Calculated properties

According to HSE06 (partly with r2SCAN force constants) + T-matrix and Boltzmann transport, Cl on C's site in 4H-SiC (P63mc) (4H polytype, hexagonal (h) C site, charge +3, no free-carrier scattering, 1e20 defects/cm³) (remark: the same calculation in r2SCAN missed its lab check on dopants that give free carriers; the defect's scattering is probably a little low; from a small supercell, whose images affect the defect strongly) has a phonon thermal conductivity normal to the c-axis at 300 K of 249 W m-1 K-1 and a lattice contribution to the thermal conductivity in the c direction at 300 K of 219 W m-1 K-1.